At the HISS level, InB4P5 (space group R3m) shows a theoretical band gap E_g of 0.00 eV. At the HISS level, Si6CSn2Ge3 (space group C2) (+0.8% biaxial strain in the (001) plane) shows a theoretical band gap E_g of 0.75 eV. At the hybrid DFT (HSE06) level, TiTa2Mo (space group F-43m) (on the lattice of TiV2Mo) shows a theoretical band gap E_g of 0.00 eV. At the evGW0@r2SCAN level, hcp Ar (space group P6_3/mmc) (at 2 GPa) shows a theoretical band gap E_g of 13.87 eV. Experiment gives Ar (solid) at ambient pressure a band gap of 14.2 eV (ionization to conduction band bottom). At the hybrid DFT (HSE06) level, LiTiRhSi (space group F-43m) shows a theoretical band gap E_g of 1.84 eV. At the DFT (LDA) level, Ti3NbRu4 (space group Pmmm) shows a theoretical band gap E_g of 0.00 eV. At the AM05 level, HfTi2Au2NiAl3 (space group Amm2) (on the lattice of HfTi2Rh2NiAl3) shows a theoretical band gap E_g of 0.00 eV. At the HISS level, RhCu2Sn (space group C2/m) shows a theoretical band gap E_g of 0.00 eV. At the DFT-PBEsol level, LuPd (space group Cmcm) shows a theoretical band gap E_g of 0.00 eV. At the LC-ωPBE level, Al3PSb2 (space group P3m1) shows a theoretical band gap E_g of 5.44 eV. At the hybrid DFT (HSE06) level, KNO2 (space group Cm) shows a theoretical band gap E_g of 4.52 eV. According to hybrid DFT (HSE06), InGaP2 (space group R3m) has a theoretical band gap E_g of 1.59 eV. Measurements on InGaP2 (phase not stated) find a band gap of 1.8 eV.